DFT results

We ran MS2 on HfZrS₄ (P4/nbm, no. 125) and found that its calculated band gap is 1.05 eV.

When SnGeSi₄N₈ (R3m, no. 160) is calculated with rSCAN, the calculated band gap is 2.64 eV.

We ran HSE06@PBE on SnPbSi₂O₈ (Pmmm, no. 47) and found that its calculated band gap is 1.80 eV.

We ran PBE on Zr₂Al (I4/mcm, no. 140) (+1% equibiaxial strain in (001)) and found that its calculated band gap is 0.00 eV. Experiment gives unstrained Zr2Al (phase not stated) a band gap of 0 eV (metallic, no gap).

We ran HSE06@PBE on CdZn₂O₃ (I-4m2, no. 119) and found that its calculated band gap is 1.65 eV.

When InGaAl₂Se₆ (R3, no. 146) is calculated with PBE+D3, the calculated band gap is 0.21 eV.

When MoGeSi (I4mm, no. 107) (-2.4% equibiaxial strain in (110)) is calculated with r2SCAN+rVV10, the calculated band gap is 0.00 eV.

When K₂CuCl₄ (P4/mmm, no. 123) is calculated with r²SCAN (remark: not the ground state), the calculated band gap is 0.83 eV.

When a sheet of GeSb2Te4 (+1% biaxial strain in its plane) is calculated with HSE06, the calculated band gap is 0.42 eV.

When Cs2NaYF6 (Fm-3m) is calculated with GW (G0W0 from PBE), the calculated band gap is 10.92 eV.

When BaPbHf2O6 (P4/mmm) (-1.5% biaxial strain in the (001) plane) is calculated with HSE06@PBE, the calculated band gap is 4.86 eV.

We ran PBEsol on Li2SrNb2O7 (I4/mmm) (+1.5% uniaxial strain along [001]) and found that its calculated band gap is 1.51 eV.

When LiBiHfTiO6 (F-43m) is calculated with HSEsol, the calculated band gap is 2.37 eV.

We ran WC on BaCu₃O₄ (Cmmm, no. 65) (+3% equibiaxial strain in (001)) and found that its calculated band gap is 0.00 eV.

When hexagonal BN (uniaxial strain ∥ [11-20]: -3%) is calculated with PBE0@PBE (remark: doubtful: the step to a band edge, which was taken from another method's bands, may not hold here), the calculated band gap is 5.58 eV. Experimentally, unstrained BN (h-BN, P63/mmc) has a band gap of 6.1 eV.

We ran WC on ZrO2 (P42/nmc) and found that its calculated band gap is 3.91 eV. When it is measured, the band gap is 5.78 eV (tetragonal, direct).